Calculated properties

orthorhombic Ru₂Si (Pnma, #62), freestanding 0.62 nm (001) film, slab of 10 atomic layers cleaved to leave Si 0.24 Å above the underlying Ru plane on each face
functional: PBEsol on rescaled r2SCAN geometries
remark: not checked against measurements
energy ΔE above the bulk crystal at T = 0 K with diamond-phase Si as the reservoir for atoms in excess of stoichiometry: 0.546 eV atom⁻¹
excess energy normalized by nominal surface area (T = 0 K, extra atoms referred to diamond-phase Si): 2.09 J/m2